Compound & Functional & Remark & High-frequency relative permittivity (ε∞) & Static relative permittivity \\
\hline
amorphous Zr0.76Hf0.14Ta0.1O2.05 & r2SCAN+rVV10 & a learned potential made the glass & 4.72 & 22.7 \\
amorphous In0.88Ga0.06Si0.06O1.53 & r2SCAN+rVV10 & a learned potential made the glass & 4.30 & 15.0 \\
amorphous Ti67Nb27Ta6 oxide & r2SCAN+rVV10 & a learned potential made the glass & 5.18 & 29.9 \\
amorphous Al2O3-SiO2-HfO2 (35.1 mol% Al2O3 and 17.6 mol% HfO2, balance SiO2) & r2SCAN+rVV10 & a learned potential made the glass & 2.73 & 7.92 \\
amorphous Si0.8B0.2OxNy (N/(N+O) = 0.5) & r2SCAN+rVV10 & a learned potential made the glass & 3.02 & 5.69 \\
amorphous As30Ge11S16Te43 & r2SCAN+rVV10 & a learned potential made the glass & 12.6 & 19.4 \\
amorphous Ge23Se10Si5Te62 & r2SCAN+rVV10 & a learned potential made the glass & 12.8 & 19.8 \\
amorphous Ge19S9Se72 & r2SCAN+rVV10 & a learned potential made the glass & 6.21 & 7.69 \\